Task: estimate the PBE0-D3(BJ) on r2SCAN+rVV10 geometries result for one triplet O2 molecule in densified amorphous SiO2 (at one cell's bottleneck, in a ring of 9 Si and 9 O atoms, centred 2.08 Å from the nearest atom of the undisturbed glass, closest contact O to O 2.34 Å) (remark: not checked against measurements; the glass is a bond-switching model; the search can miss sites where the gas takes an electron or reacts; a lower path may be missing).
Answer: permeation barrier (highest point on the lowest-barrier path through the glass, relative to the free gas) 1.77 eV and bottleneck energy of the easiest diffusion path through the glass, relative to the most stable site 1.70 eV